According to ωB97X-D3(BJ), the gas-phase protolysis WOCl4 + (CH3)3CNH2 → WO((CH3)3CNH)Cl3 + HCl has an activation entropy at 298 K and 1 bar (from separated reactants, singlet path) of -179.3 J/(mol K) and a zero-point contribution to the activation enthalpy (from separated reactants, singlet path) of -8.7 kJ/mol.
At the ωB97X-D3(BJ) level, the gas-phase ligand exchange VOCl3 + Si2H6 → VH(O)Cl2 + SiH3SiH2Cl shows an activation entropy at 298 K and 1 bar (from separated reactants, singlet path) of -160.8 J/(mol K) and a zero-point contribution to the activation enthalpy (from separated reactants, singlet path) of 5.2 kJ/mol.
At the ωB97X-D3(BJ) level, the gas-phase reaction Si(CH3)3(N(CH3)2) + SiH3NHSiH3 → Si(CH3)3(N(SiH3)2) + HN(CH3)2 (second reactant: a molecular model of an imide bridge; surface modeled: silicon nitride) shows an activation entropy at 298 K and 1 bar (from separated reactants, singlet path) of -223.1 J/(mol K) and a zero-point contribution to the activation enthalpy (from separated reactants, singlet path) of 15.2 kJ/mol.
At the ωB97X-D3(BJ) level, the ligand redistribution VOCl3(g) + Zn(C2H5)2(g) → VO(C2H5)Cl2(g) + Zn(C2H5)Cl(g) shows an activation entropy at 298 K and 1 bar (from separated reactants, singlet path) of -182.2 J/(mol K) and a zero-point contribution to the activation enthalpy (from separated reactants, singlet path) of 2.6 kJ/mol.
At the ωB97X-D3(BJ) level, the gas-phase reaction NH3 + Si(CH3)(OSiH3)3 → CH4 + Si(NH2)(OSiH3)3 (second reactant: a molecular model of a methyl; surface modeled: a low-k organosilicate) shows an activation entropy at 298 K and 1 bar (from separated reactants, singlet path) of -151.3 J/(mol K) and a zero-point contribution to the activation enthalpy (from separated reactants, singlet path) of -3.3 kJ/mol.
At the ωB97X-D3(BJ) level, the gas-phase ligand exchange MoF6 + Al(CH3)3 → Mo(CH3)F5 + Al(CH3)2F shows an activation entropy at 298 K and 1 bar (from separated reactants, singlet path) of -164.2 J/(mol K) and a zero-point contribution to the activation enthalpy (from separated reactants, singlet path) of 6.6 kJ/mol.
At the ωB97X-D3(BJ) level, the silylation channel of the gas-phase InCl3 + SiH4 reaction leading to In(SiH3)Cl2 + HCl shows an activation entropy at 298 K and 1 bar (from separated reactants, singlet path) of -122.4 J/(mol K) and a zero-point contribution to the activation enthalpy (from separated reactants, singlet path) of -5.5 kJ/mol.
At the ωB97X-D3(BJ) level, the gas-phase reaction Si(CH3)3(N(CH3)2) + Si(OH)(OSiH3)3 → Si(OH)(CH3)3 + Si(OSiH3)3(N(CH3)2) (second reactant: a molecular model of a lone silanol; surface modeled: silica) shows an activation entropy at 298 K and 1 bar (from separated reactants, singlet path) of -283.0 J/(mol K) and a zero-point contribution to the activation enthalpy (from separated reactants, singlet path) of 16.7 kJ/mol.